Simulation summary

| crystal | space group | functional | result |
|---|---|---|---|
| Zr2Ir | I4/mcm | DFT-PBEsol | lowest optical phonon at the zone centre (negative if imaginary) 73.31 cm⁻¹ |
| GeTe₂Y₃ | P3̄m1, trigonal | DFT (r2SCAN) | phonon-limited resistivity at 300 K 30.5 μΩ cm |